- clean (101) face of TiO2 in the anatase structure, C atom (bonded to O and Co; one of 2 alike) of intact adsorbed CoCp(CO)2, surface concentration Γ = 0.86 nm⁻²: r²SCAN ΔSCF on r²SCAN+rVV10 geometries (remark: not checked against measurements) initial-state part of the C 1s shift (relative to C bonded to O and Co in gaseous CoCp(CO)2) 0.86 eV
- hcp Ru (11-24)[1-100] symmetric tilt grain boundary containing In, Ru substitutional site, 1.8 Å off the boundary plane, 1 solute/0.65 nm²: r²SCAN (remark: this method missed its lab check) segregation energy from a substitutional site in bulk Ru (negative if bound) -0.68 eV
- rocksalt lead(II) selenide (space group Fm-3m, no. 225), magnesium interstitial (Mg_i), at the chemical-potential limit giving the lowest formation energy, Δμ(Mg) = -1.61 eV (elemental reference): r²SCAN+rVV10 with HSE06 band edges (remark: a lower state may be missing; not checked against measurements) formation energy with Fermi level at valence band top (charge +2) 0.34 eV, formation energy with Fermi level in mid gap 1.06 eV
- CH3N(CH2)CH3 adsorbed on Al-terminated D023-ZrAl3(110): optB88-vdW//rev-vdW-DF2 (remark: the same calculation in rev-vdW-DF2 missed its lab check) formation energy (against CH4(g), NH3(g) and H2(g)) 1.48 eV
- interstitial Ag in Si-rich a-SiN:H (13 at.% H), q = +1, EF = Eg/2 above the VBM, average of the lowest-energy sites of all cells: HSE06 on r²SCAN geometries (remark: not checked against measurements; the glass is a bond-switching model) solution energy (against a free Ag atom) -0.61 eV
- ruthenium monosilicide (RuSi) (space group Pm-3m, no. 221), potassium diffusion via vacancies, on the Ru sublattice, in a pair with one Ru vacancy: RPBE on r²SCAN geometries (remark: the same calculation in r2SCAN missed its lab check; may not be converged with the cell's size; an upper bound) activation energy of diffusion at a fixed vacancy concentration 2.57 eV
- Si(110) surface with each outermost Si atom capped by one H atom, O atom (bonded to Ru; one of 2 alike) of intact adsorbed RuO4, surface concentration Γ = 0.80 nm⁻²: r²SCAN ΔSCF on r²SCAN+rVV10 geometries (remark: its lab check passed, but had no case like this; at best metastable, as a reacted form is lower; a bond of the surface opens; less sure, as electrons probably drifted into a level that the hole pulls down) core-level O 1s binding energy (from the vacuum level of the adsorbate-free surface, calibrated to one measured line) 535.08 eV
- aminated monoclinic HfO2(001), with 3.8 bridging NH2 and 3.8 bridging OH per nm², C atom (in C6O6W; bonded to O and W, and to N of the surface) of reacted W(CO)6 (turned into C6H2NO6W (with NH2 from the slab, on Hf)), coverage 0.95 per nm²: r²SCAN+rVV10 (remark: the surface is metastable, as it has a lower form; other products may be lower) bond length C-O 1.31 Å, bond length C-W 2.25 Å, bond length C-N (to the surface) 1.33 Å, height above the adsorbate-free surface's top heavy atom 1.2 Å
- amorphous InZnO_x (In/Zn = 1/3), O atom (bonded to 2 In and 2 Zn; 2.65 Å from the defect) at an O vacancy holding one H (charge +1; as H on metal; the missing O was bonded to 1 In and 3 Zn; nearest metals Zn at 1.7 Å, Zn at 2.2 Å, In at 2.2 Å, Zn at 2.5 Å and Zn at 3.2 Å): r²SCAN (remark: not checked against measurements; a learned potential made the glass; without the cell's charged background, about 0.2 eV higher per unit of positive charge; with the core hole its sign may differ) initial-state O 1s binding-energy shift (relative to its element's mean in the defect-free film) 0.59 eV, initial-state O 1s binding-energy shift (relative to the same atom without the defect) 0.42 eV
- bare Pd(111), C atom (in CO; bonded to O, and to 3 Pd of the surface) of the adsorbed product of the step CoCp(CO)2 → Co(C5H5)(CO)* + CO*, coverage 0.95 per nm²: PBEsol ΔSCF on r²SCAN+rVV10 geometries (remark: its lab check passed, but had no case like this; may be in another magnetic state; the product may have lower forms) core-level C 1s binding energy (from the Fermi level, calibrated to one measured line) 285.73 eV
- HZO (HfZrO4) (space group Pc, no. 7), tantalum dopant on a hafnium site paired with a lanthanum dopant on a zirconium site (Ta_Hf–La_Zr), polar orthorhombic phase, Hf and Zr in alternate (001) planes, charge +1, spin 1/2, about C1 symmetry, nucleus: Zr with 7 O at 2.02 to 2.27 Å, 2.12 Å from the atom with the most spin: DD-PBE0 on HSE06 geometries (remark: a lower, rearranged state exists; the isotropic part is numerically unsure by about 3 MHz; the isotropic part lacks core polarization) isotropic ⁹¹Zr hyperfine coupling a 14.8 MHz
- an In vacancy near the interface of HfO2 on In-terminated InAs(001), 0.2 Å into the InAs from interface 2, the lower cation-terminated (001) face of InAs against HfO2, at a site bonded to 2 As + 3 O: TASK (remark: one site in one model; one charge is only metastable; includes a wider rearrangement of the stack; the defect moves or rebonds away from this site; not converged with the cell's size; the same calculation in HSE06 missed its lab check) transition level above valence band of InAs (-2/-3) 0.65 eV
- Si on Ga's site with added H near the interface of SiO2 on the polar faces of GaN, 3.3 Å into the GaN from its (0001) gallium-face interface with SiO2 (interface 1): HSE06 (remark: one site in one model) net spin moment (charge state 0) 0.00 μB
- Sr/Zr co-substituted wurtzite AlN with cation-site fractions of 8.33% Sr and 8.33% Zr, no applied stress, one quasirandom Al40Sr4Zr4N48 supercell, single-domain homogeneous reversal by way of the h-BN-type structure: r²SCAN+rVV10 mean travel of the anions relative to the cations 1.172 Å, effective charge of an anion over its travel -3.00 e
- isolated Mn adatom on Ir(111), without surface reaction: r²SCAN+rVV10 (remark: this method missed its lab check) binding energy against the free atom (positive if bound) 3.95 eV
- hexagonal gallium(III) nitride, nitrogen interstitial paired with a boron dopant on a gallium site (N_i–B_Ga), charge +3, Cs symmetry, atom: the defect's N, with 2 N and 1 B as neighbours: r²SCAN single-atom (Einstein) wavenumber (stiffest axis, with all other atoms held) 1093 cm-1, single-atom (Einstein) wavenumber (middle axis, with all other atoms held) 931 cm-1, single-atom (Einstein) wavenumber (softest axis, with all other atoms held) 646 cm-1